Compound & System & Functional & Remark & Defect level (0/-1) above the valence band edge of monolayer WSe₂ [eV] \\
\hline
•O=Hf2 center near the interface of a-HfO₂ with single-layer WSe₂ & 1.6 Å into the a-HfO₂ from interface 1 & TASK & one site in one model; one charge is only metastable; the same calculation in HSE06 missed its lab check & -1.14 \\